{"compound": "wurtzite gallium(III) nitride", "system": "Ga monovacancy neighboring B substituting for Ga (VGa–BGa), charge -1, spin 1, about C1 symmetry, nucleus: Ga with 4 N at 1.92 to 1.96 Å, 5.26 Å from the atom with the most spin", "method": "PBEsol on HSE06 geometries", "remark": "the isotropic part lacks core polarization", "isotropic ⁶⁹Ga hyperfine coupling a [MHz]": -38.2, "axial ⁶⁹Ga hyperfine coupling b (A∥ = a + 2b) [MHz]": 0.66}